Computed values

Formula; Space group; System; Functional; Remark; Result
Si vacancy defect near the (001) Si/Si3N4 interface; -; 9.3 Å into the Si from interface 2, at a site bonded to 4 Si; TASK; "one site in one model; a nearby site is lower; a lower state of another sort isn't counted; the defect moves or rebonds away from this site; the same calculation in HSE06 missed its lab check"; "U_eff (q = 0) 0.76 eV; U_eff (q = -1) 0.20 eV"
amorphous In-Ga-Zn oxide (In:Ga:Zn = 2:1:3); -; "O atom (neighbours Zn at 1.92 Å (which has 4 O), Zn at 1.93 Å (4 O), Zn at 1.94 Å (3 O), Zn at 2.11 Å (5 O); 5.51 Å from the defect) at an O vacancy (charge +1; the missing O was bonded to 3 In and 1 Zn; nearest metals In at 2.3 Å, In at 2.4 Å, Zn at 2.5 Å, In at 2.8 Å and Ga at 3.0 Å)"; LAK on r2SCAN geometries; "not checked against measurements; a learned potential made the glass; this form is never the stable one in HSE06"; "A_iso(¹⁷O) -38.0 MHz; ¹⁷O HFC tensor principal value of least magnitude -27.9 MHz; ¹⁷O hyperfine tensor eigenvalue of second-largest magnitude -28.1 MHz; largest-magnitude principal value of the ¹⁷O hyperfine tensor -57.9 MHz"
reaction between CH3COOH and Si(OH)(OSiH3)3 in aqueous solution giving Si(OSiH3)3(OC(O)(CH3)) and H2O; -; 1 M in pure H2O, no dissociation, no explicit solvent waters; DLPNO-CCSD(T)/CBS//B3LYP-D4 plus ωB97M-V/SMD solvation; checked against only a few measurements; Gibbs free energy of reaction at 25 °C 20.6 kJ/mol
gaseous RhCl4⁺; -; singlet, cation of: rhodium tetrachloride; ωB97X-D3(BJ); -; "Rh Hirshfeld charge 0.64 e; charge on each chlorine atom by Hirshfeld partitioning 0.09 e"
HfO2:Gd,Si (P21/c monoclinic), Gd on 6.25% and Si on 3.12% of cation sites, compensating vacancies on 1.56% of O sites; -; stress-free, Hf29Gd2SiO63 SQS supercell, one configuration; PBEsol; not checked against measurements; ε∞ (mean) 4.83
hexagonal La2O3; P-3m1; Al on La's site, charge +1, spin 1/2, about Cs symmetry, nucleus: O with 5 La at 2.67 to 2.80 Å and 4 O at 2.96 to 3.01 Å, with the most spin; r2SCAN on HSE06 geometries; in a test radical the isotropic part was over 25% off the all-electron value; "¹⁷O isotropic hyperfine coupling constant -88.2 MHz; anisotropic ¹⁷O hyperfine coupling constant b (A∥ = a + 2b) -114 MHz"
Si–O bond cleavage in Si(OH)2F-OSi(OH)3 (a cluster model of SiO2) by F⁻ in aqueous solution; -; microsolvated by 3 extra waters, 1 mol/L etchant, associative route; ωB97M-V/SMD//B3LYP-D4; this method missed its lab check; "activation free energy at 25 °C (largest rise from the reactants or any earlier minimum) 65.4 kJ/mol; log10 of the Eyring rate constant per bond (s⁻¹) at 25 °C and 1 M etchant 1.3; log_10 of the second-order transition-state theory rate constant per bond in M⁻¹ s⁻¹ (25 °C, dilute limit) 3.7"
hydroxylated monoclinic ZrO2(-111), with 4.5 bridging OH per nm²; -; Mo(C6H6)2 adsorbed, 1.33 nm² cell, gas at 10 Pa; transition-state theory on rev-vdW-DF2//r2SCAN+rVV10; "not checked against measurements; a structure isn't fully relaxed"; log10 of the fractional coverage of physisorbed or chemisorbed intact molecules in equilibrium with the gas at 250 °C, not counting reactions -6.2
bcc W(110)/Ta-terminated NaCl-type TaN(111) (11 atomic layers)/bcc W(110) stack; -; lowest layer named first, shared in-plane supercell holding 6:5:6 surface cells, peak strain 1.3%, angle between close-packed rows across the lower interface 19°, across the upper 19°; LAK + Landauer transport; "the same calculation in r2SCAN missed its lab check on sharp joins of pure metals; an idealized interface"; "resistance-area product 3.84 fΩ m²; electron reflection coefficient R (mean) 73.5 %; specific Landauer conductance (per unit area) 0.1912 ×10¹⁵ S/m²"
amorphous indium gallium zinc oxide with an atomic ratio of In:Ga:Zn = 2:1:1; -; In atom (bonded to 5 O at 2.11 to 2.22 Å), non-defective cell, melt-quench realization 5; r2SCAN; "such values missed their lab check, which had only other elements; a learned potential made the glass"; "¹¹⁵In NMR quadrupolar coupling parameter C_Q -156 MHz; quadrupolar asymmetry 0.79"
bare α-quartz SiO2(0001), closed by siloxane bridges; -; etch step (*O)4Si + HF(g) + HF(g) → (*O)3SiF + *OH + HF(g) (HF breaking the Si-O back bond, with a second HF as the proton's relay), 1.44 nm² supercell; r2SCAN+rVV10; -; "ZPE correction to the activation energy from the adsorbed state -0.03 eV; ΔE_ZPE of the transition state vs. separated reactants 0.11 eV; zero-point vibrational energy (ZPVE) correction to the coadsorption energy of the two unreacted molecules 0.15 eV; ΔZPE of reaction (isolated reactants to isolated products) 0.09 eV"
gaseous TaO2I⁻; -; doublet, anion of: iododioxotantalum; ωB97X-D3(BJ); -; "Ta(center)–O(ligand) distance 1.759 Å; Ta–I interatomic distance 2.746 Å; I–Ta–O angle 119 °; bond angle ∠(O–Ta–O) 112 °"
O interstitial in amorphous In-Zn-O (In:Zn = 2:1); -; at a site where it rests at charge 0 as a peroxide ion, with O bonded to In at 2.21 Å, In at 2.27 Å, In at 2.27 Å, and O bonded to In at 2.09 Å, In at 2.36 Å, In at 2.64 Å; HISS; "a learned potential made the glass; not checked against measurements, and a related check on crystals missed; a single hole may be bound too weakly; one site in one model"; "(0/-1) acceptor level below the conduction band 0.60 eV; (-1/-2) double acceptor level below the conduction band 1.63 eV; (0/-1) acceptor level above the valence band 2.24 eV; (-1/-2) double acceptor level above the valence band 1.21 eV"
copper; Fm-3m; cleavage fracture on a (111) plane decorated with Pt_Cu substitutional defects, 4.52 Pt atoms/nm² (1 per 4 primitive surface cells), charge-neutral supercell, cleaved between atomic layers 2.06 Å apart; r2SCAN; -; "decohesion energy without relaxation at a separation of 0.25 Å beyond the equilibrium interplanar spacing 0.297 J m⁻²; decohesion energy without relaxation at a separation of 0.45 Å beyond the equilibrium interplanar spacing 0.726 J m⁻²; decohesion energy without relaxation at a separation of 0.65 Å beyond the equilibrium interplanar spacing 1.163 J m⁻²; decohesion energy without relaxation at a separation of 0.9 Å beyond the equilibrium interplanar spacing 1.641 J m⁻²; decohesion energy without relaxation at a separation of 1.4 Å beyond the equilibrium interplanar spacing 2.305 J m⁻²; decohesion energy without relaxation at a separation of 2.2 Å beyond the equilibrium interplanar spacing 2.814 J m⁻²"
reaction TaNF* + H* → TaN* + HF* on N-terminated ε-TaN(10-11); -; -; rev-vdW-DF2; "this method missed its lab check; a reactant or product has no intact minimum"; activation barrier from reactants adsorbed at infinite separation 3.75 eV
oxygen vacancy near the a-ZrO2/a-Al2O3 interface; -; z = 4.2 Å into a-ZrO2 (z = 0 at interface 1), bonding neighbors: 3 Zr; HSE06; "one site in one model; this method missed its lab check"; "U_eff (q = 0) 0.41 eV; U_eff (q = -1) 0.08 eV"